DFT results

optB86b-vdW run on ZrAgGa2 (#123) finished: density of states N(E) averaged over approximately EF ± 0.2 eV = 0.362 states/eV per atom, avg. Fermi velocity vF = 6.222 10⁵ m/s